Simulation summary

* 3R-GaSe, tantalum-for-selenium substitution (TaSe) (site 1 of 2), with 25% tantalum: rev-vdW-DF2 theoretical occupied-unoccupied gap 0.000 eV
* hafnon (HfSiO$_{4}$), rhenium-for-silicon substitution (ReSi), with 25% rhenium: HSE (remark: doubtful) theoretical largest eigenvalue gap in the neighborhood of the Fermi level 2.251 eV; vs observed: undoped HfSiO4 (amorphous): band gap = 6.0 eV
* Y$_{2}$RuIn$_{3}$ in No. 194, (10$\bar{1}$0) surface, 15.0 Å thin film: GGA-PBEsol E$_{vac}$ − E$_{F}$ 3.4 eV
* SbP in No. 160, isolated sheet, 1-layer slab: rVV10 (remark: doubtful) ionization potential (IP) 5.3 eV
* Sc$_{2}$RuNi in No. 225, neutral nickel on the ruthenium site (NiRu), 32 atoms/cell: rev-vdW-DF2 mean density of states in a window of roughly ±0.4 eV centred on E$_{F}$ 0.520 states/eV per atom
* MgRh$_{4}$Zn$_{2}$In in No. 123: r2SCAN+SOC mean density of states in a window of roughly ±0.4 eV centred on E$_{F}$ 0.492 states/eV per atom
* LaAgPb in No. 186, (11$\bar{2}$0) surface, 9.7 Å thin film: DFT-LDA mean density of states in a window of roughly ±0.2 eV centred on E$_{F}$ 0.357 states/eV per atom
* Pt2Ni3Al5 in P4/mmm, (101) surface, 8.7 Å film: HSE mean density of states in a window of roughly ±0.2 eV centred on E$_{F}$ 0.304 states/eV per atom
* Cs$_{2}$Rb$_{2}$Cd$_{4}$Sb$_{3}$As in No. 107: vdW-DF-cx (remark: doubtful: it includes the strain energy of another functional's geometry) enthalpy of formation -0.5 eV atom⁻¹
* Pt$_{2}$AuSn$_{6}$ in No. 162, (10$\bar{1}$0) surface, 5.8 Å thin film: r²SCAN surface energy 0.9 J/m2
* Bi$_{5}$Sb$_{7}$ in No. 8, neutral antimony monovacancy (VSb) (site 1 of 5), 36 atoms/cell: optB86b-vdW theoretical occupied-unoccupied gap 0.000 eV
* MnFeCoPd in No. 99: PET-OMat-S (machine-learned potential) (remark: doubtful: it relaxed to a cell whose proportions differ from the given one's by over 8%) lowest zone-center optical phonon frequency (negative if imaginary) 127.3 cm-1
* La$_{5}$Ga$_{2}$ in No. 15, cadmium-for-gallium substitution (CdGa), site fraction 1/8: HSE (remark: doubtful: the cells may differ in a second way, such as a distortion that only some of them made, so their differences needn't come from the stated change) mean density of states in a window of roughly ±0.4 eV centred on E$_{F}$ 0.877 states/eV per atom
* LiPrGe in P-62m, (10-10) surface, 6.2 Å film: GGA-PBEsol largest single-site spin moment (m$_{max}$) 2.164 μB
* ScAuAg in P4/mmm: GGA-PBEsol enthalpy of formation -0.6 eV atom⁻¹
* ordered GaP$_{0.2}$Sb$_{0.8}$ in No. 44, (100) surface, 6.3 Å thin film: GGA-PBEsol conduction band minimum below the vacuum level 4.8 eV
* Ba$_{3}$Ni$_{2}$O$_{6}$ in No. 139: HISS largest single-site spin moment (m$_{max}$) 1.345 μB
* Ta$_{2}$Nb$_{3}$C$_{2}$N$_{3}$ in No. 156, neutral carbon self-interstitial ($\mathrm{C_{i}}$), 40 atoms/cell: optB88-vdW mean density of states in a window of roughly ±0.4 eV centred on E$_{F}$ 0.299 states/eV per atom
* La$_{2}$Pd$_{2}$PAsO$_{2}$ in No. 99, silicon-for-arsenic substitution (SiAs), site fraction 1/4: vdW-DF2 mean density of states in a window of roughly ±0.4 eV centred on E$_{F}$ 0.391 states/eV per atom
* CaMg2Hg3O6 in C2/m: GGA-PBEsol mean atomic volume 14 Å^3/atom
* CoNi$_{4}$Cu$_{3}$ in No. 156: GGA-PBEsol unit cell dimension a 2.465 angstrom, c lattice constant 16.31 angstrom
* Ni$_{3}$AuSn$_{6}$ in No. 166, (11$\bar{2}$0) surface, 4.3 Å thin film: r2SCAN+rVV10 theoretical band gap E$_{g}$ 0.0 eV
* Pd$_{3}$Ni, film, in (0001) orientation,, ~9 Å thick, outermost Pd replaced by Pt: SOGGA spin polarisation near the Fermi level -58.41 %, largest single-site spin moment (m$_{max}$) 0.915 μB
* Ca$_{4}$Au$_{5}$Si$_{3}$ in No. 8, neutral calcium monovacancy (VCa) (next to 6 Au, 4 Ca and 6 Si), pure-element reservoirs, 36-atom supercell: PET-OMAD-S (machine-learned potential) defect formation energy 2.7 eV